crystal; system; functional; remark; stable charge with the Fermi level at the VBM of amorphous InGaZn4O7 [e]; stable charge with the Fermi level at the CBM of amorphous InGaZn4O7 [e]
interstitial O near the interface of amorphous Al2O3 on amorphous InGaZn4O7; 0.3 Å into the amorphous Al2O3 from interface 2, bonded to 3 Al at charge 0, bonded to 3 Al at charge -2; r2SCAN; "one site in one model; shallow levels aren't counted; the defect moves or rebonds away from this site"; 0.00; -2